Computed values

Pb$_{2}$SSe (R-3m) / PET-MAD-S 1.6 (machine-learned potential) / min. optical phonon freq. at Γ (imag. as negative): 45.75 cm⁻¹
MnP-type NiSi (Pnma) / CHGNet 0.3.0 (machine-learned potential) (remark: doubtful: it relaxed to a cell whose proportions differ from the given one's by over 8%) / min. optical phonon freq. at Γ (imag. as negative): 87.09 cm⁻¹
Sn$_{3}$SiC$_{4}$ (P-43m), biaxially strained by +1.6% in the (001) plane / DFT (LDA) / min. optical phonon freq. at Γ (imag. as negative): 141.1 cm⁻¹ / direction-averaged optical dielectric constant: 9.184 / orientationally averaged refractive index in the long-wavelength limit: 3.030
SrSc$_{2}$HfO$_{6}$ (R32) / DFT-PBEsol / min. optical phonon freq. at Γ (imag. as negative): -214.9 cm⁻¹
ZrTiO4 (I-4m2), +2% biaxial strain in the (001) plane / DFT-PBEsol / min. optical phonon freq. at Γ (imag. as negative): -209.0 cm⁻¹ / direction-averaged optical dielectric constant: 5.652
Zr$_{2}$NbRu$_{3}$Si$_{3}$ (Amm2) / PET-OMat-S (machine-learned potential) / min. optical phonon freq. at Γ (imag. as negative): 90.79 cm⁻¹
CrRu$_{4}$NbN$_{6}$ (P-3m1) / PET-OMat-S (machine-learned potential) / min. optical phonon freq. at Γ (imag. as negative): -206.7 cm⁻¹
cubic perovskite cesium cadmium fluoride, under +3.6% shear between [001] and [110] / DFT-PBE / min. optical phonon freq. at Γ (imag. as negative): 66.97 cm⁻¹ / direction-averaged optical dielectric constant: 2.612 / orientationally averaged refractive index in the long-wavelength limit: 1.616
Pb$_{2}$HfZrO$_{6}$ (P4/mmm), external pressure of 4 GPa / MACE-MPA-0 (machine-learned potential) / min. optical phonon freq. at Γ (imag. as negative): -117.9 cm⁻¹
ScInBN$_{3}$ (C2/m) / PET-OMat-S (machine-learned potential) / min. optical phonon freq. at Γ (imag. as negative): -655.2 cm⁻¹
antifluorite magnesium stannide / PW91 / min. optical phonon freq. at Γ (imag. as negative): 181.9 cm⁻¹
cadmium fluoride (Pbcn) / DFT-PBE / min. optical phonon freq. at Γ (imag. as negative): 65.36 cm⁻¹ / direction-averaged optical dielectric constant: 2.590 / orientationally averaged refractive index in the long-wavelength limit: 1.609 [expt.: CdF2 (Fm-3m): refractive index 1.55 (at 589 nm); CdF2 (fluorite, Fm-3m): electronic permittivity 2.4]
In$_{3}$GaSb$_{2}$As$_{2}$ (P-4m2) / DFT-r2SCAN / min. optical phonon freq. at Γ (imag. as negative): 28.90 cm⁻¹
GeSSe (P3m1) / PET-MAD-S 1.6+D3(BJ) (machine-learned potential) / min. optical phonon freq. at Γ (imag. as negative): 139.0 cm⁻¹
WRu$_{3}$ (Pmmm) / DFT-PBEsol / min. optical phonon freq. at Γ (imag. as negative): 87.41 cm⁻¹
BaCaSn2O6 (P4/mmm) / rigid-ion Morse (force field) / min. optical phonon freq. at Γ (imag. as negative): -64.19 cm⁻¹
VHfCN (P4/mmm) / MACE-MPA-0 (machine-learned potential) / min. optical phonon freq. at Γ (imag. as negative): 99.41 cm⁻¹
NaCdP (P6$_{3}$mc) / PET-OMAD-S+D3(BJ) (machine-learned potential) / min. optical phonon freq. at Γ (imag. as negative): 27.87 cm⁻¹
WTi$_{2}$VO$_{8}$ (Pm) / PET-OMat-S (machine-learned potential) / min. optical phonon freq. at Γ (imag. as negative): 18.09 cm⁻¹
B$_{4}$P$_{2}$AsSb (Pmm2), uniaxial strain ε = +2% along [001] / DFT-PBEsol / min. optical phonon freq. at Γ (imag. as negative): 131.9 cm⁻¹
MgW (Cmmm), biaxially strained by -3% in the (010) plane / DFT-PBEsol / min. optical phonon freq. at Γ (imag. as negative): 99.46 cm⁻¹
HfZrSi$_{2}$O$_{8}$ (C222), uniaxial strain ε = -1% along [100] / DFT-PBE / min. optical phonon freq. at Γ (imag. as negative): 99.37 cm⁻¹
Li$_{3}$La (Fm-3m) / PET-MAD-S 1.6 (machine-learned potential) / min. optical phonon freq. at Γ (imag. as negative): 215.2 cm⁻¹
silicon (C2/m), uniaxial strain ε = +1.2% along [100] / Tersoff (force field) / min. optical phonon freq. at Γ (imag. as negative): 96.97 cm⁻¹
CdCu$_{3}$S$_{2}$Se$_{2}$ (P3m1) / PET-OMAD-S (machine-learned potential) / min. optical phonon freq. at Γ (imag. as negative): 36.09 cm⁻¹
GeBi$_{2}$Te$_{4}$, 2D sheet / DFT-PBEsol / min. optical phonon freq. at Γ (imag. as negative): 29.50 cm⁻¹
HAuO$_{2}$ (Pmn2$_{1}$) / MACE-MPA-0 (machine-learned potential) (remark: doubtful: it relaxed to a cell whose proportions differ from the given one's by over 8%) / min. optical phonon freq. at Γ (imag. as negative): 15.94 cm⁻¹
ZnGe$_{3}$O$_{7}$ (C2) / MACE-MPA-0+D3(BJ) (machine-learned potential) / min. optical phonon freq. at Γ (imag. as negative): -43.75 cm⁻¹
palladium sulfide (P4$_{2}$/mmc) / PET-OMat-S (machine-learned potential) / min. optical phonon freq. at Γ (imag. as negative): 114.3 cm⁻¹
zinc silicon nitride (P-6m2) / DFT (LDA) / min. optical phonon freq. at Γ (imag. as negative): -221.2 cm⁻¹
Ba2F2ClI (P4mm) / DFT-PBEsol / min. optical phonon freq. at Γ (imag. as negative): 61.68 cm⁻¹ / direction-averaged optical dielectric constant: 3.363
GdNi$_{2}$Ge$_{2}$ (I4/mmm) / PET-OMat-S (machine-learned potential) / min. optical phonon freq. at Γ (imag. as negative): 62.80 cm⁻¹